| Compound | Symmetry | System | Theory | Conductivity mass with 10¹⁹ electrons per cm³ at 600 K [mₑ] | Peak power factor with electrons at 600 K for 10 fs [μW/(cm K²)] | Peak power factor with electrons at 600 K for 10 fs along the best axis [μW/(cm K²)] | Conductivity mass with 10¹⁹ holes per cm³ at 600 K [mₑ] | Peak power factor with holes at 600 K for 10 fs [μW/(cm K²)] | Peak power factor with holes at 600 K for 10 fs along the best axis [μW/(cm K²)] |
|---|---|---|---|---|---|---|---|---|---|
| KNbSe2 | P63/mmc, hexagonal | temperature: 600, doping: 19 | r2SCAN with spin-orbit coupling | 0.97 | 60.0 | 63.5 | 0.73 | 18.8 | 30.6 |